Simulation summary

We ran r2SCAN on a sheet of TaReS2Se2 and found that its formation enthalpy is -0.88 eV per atom.
When Ca4SnBi (P4mm) is calculated with r²SCAN+rVV10 (remark: doubtful: it includes the strain energy of another functional's geometry), the formation enthalpy is -0.73 eV per atom.
We ran PET-OMAD-S (machine-learned potential) on Mg2Hg3Zn3S8 (P3m1) and found that its formation enthalpy is -0.71 eV per atom.
We ran PW91 on Rb2LiInCl6 (P4/mmm) (remark: doubtful: it includes the strain energy of another functional's geometry) and found that its formation enthalpy is -1.61 eV per atom.
When Heusler TiRu2Al is calculated with PET-OMat-S (machine-learned potential), the formation enthalpy is -0.74 eV per atom.
We ran PET-OMat-S (machine-learned potential) on Ti3V3Al2C4 (P3m1) and found that its formation enthalpy is -0.68 eV per atom.
We ran LDA on Nb3CP2 (P-3m1) (remark: doubtful: it includes the strain energy of another functional's geometry) and found that its formation enthalpy is -0.65 eV per atom.
We ran r²SCAN+D3(BJ) on La2Si2O7 (P21/m) and found that its formation enthalpy is -3.50 eV per atom.
When ordered Sn0.5Ge0.25Si0.25 (R3m) is calculated with LDA (remark: doubtful: it includes the strain energy of another functional's geometry), the formation enthalpy is 0.07 eV per atom.
We ran TPSS on AlB3N3P (Pmm2) (remark: doubtful: it includes the strain energy of another functional's geometry) and found that its formation enthalpy is -0.53 eV per atom.
When Sc4AlN5 (I4/mmm) is calculated with PBE, the formation enthalpy is -1.71 eV per atom.
When In3P2As (P3m1) is calculated with PBEsol, the formation enthalpy is -0.19 eV per atom.
We ran PBE on antiperovskite Ca3SnO (Pm-3m) (remark: doubtful: it includes the strain energy of another functional's geometry) and found that its formation enthalpy is -1.59 eV per atom.
When Ge11C (P3m1) is calculated with MACE-MPA-0 (machine-learned potential), the formation enthalpy is 0.22 eV per atom.
When Pb2BiNbO6 (P4/mmm) is calculated with PBE (remark: doubtful: it includes the strain energy of another functional's geometry), the formation enthalpy is -1.43 eV per atom.
We ran MACE-MPA-0 (machine-learned potential) on MnCo2NiB4 (Pm) and found that its formation enthalpy is -0.34 eV per atom.
When ordered Sn0.625Ge0.375 (Cm) is calculated with r2SCAN, the formation enthalpy is 0.06 eV per atom.
We ran SevenNet-l3i5 (machine-learned potential) on LuTeF (R-3m) and found that its formation enthalpy is -2.51 eV per atom.
When Li2RhAlO4 (P-3m1) is calculated with SCAN, the formation enthalpy is -2.06 eV per atom.
When GaB3N2P2 (P2_1/m) is calculated with PBE+D3(BJ), the formation enthalpy is -0.06 eV per atom.
When Bi2RuFeO6 (P4/mmm) is calculated with LDA (remark: doubtful: it includes the strain energy of another functional's geometry), the formation enthalpy is -1.18 eV per atom.
When ordered WS1.5Te0.5 (Pmn2_1) is calculated with optB86b-vdW (remark: doubtful: it includes the strain energy of another functional's geometry), the formation enthalpy is -0.72 eV per atom.
When Na2TlIn (F-43m) is calculated with MS2 (remark: doubtful: it includes the strain energy of another functional's geometry), the formation enthalpy is -0.14 eV per atom.
We ran WC on TiAlN2 (P-4m2) and found that its formation enthalpy is -1.31 eV per atom.